DFT results

Crystal	Space group	Case	Method	Remark	Principal ²⁹Si hyperfine value (smallest in size) [MHz]	Principal ²⁹Si hyperfine value (middle in size) [MHz]	Principal ²⁹Si hyperfine value (largest in size) [MHz]
diamond cubic Si	Fd-3m	S on Si's site next to Se on Si's site, charge +1, spin 1/2, about C3v symmetry, nucleus: Si with 3 Si at 2.33 to 2.35 Å and 1 Se at 2.41 Å, 4.77 Å from the atom with the most spin, mean of 3 alike	HSE06 hybrid DFT	probably depends on the cell's size; sensitive to the k-mesh; the isotropic part lacks core polarization	-7.16	-7.17	-20.7
beta-Si3N4	-	point defect Tc_Si, charge +1, spin 1, about Cs symmetry, nucleus: Si with 4 N at 1.72 to 1.76 Å, 3.23 Å from the atom with the most spin, mean of 2 alike	HSE06 hybrid DFT	the isotropic part lacks core polarization	-8.38	-8.53	-12.0
4H-SiC	-	complex of a vanadium substitutional on silicon and antisite carbon on the silicon sublattice, 4H polytype, charge -1, spin 1, on the quasi-cubic site of Si and the quasi-cubic site of Si, about C1 symmetry, nucleus: Si with 4 C at 1.83 to 1.90 Å, 3.13 Å from the atom with the most spin	HSE06 hybrid DFT	the isotropic part lacks core polarization	-17.9	-18.2	-20.7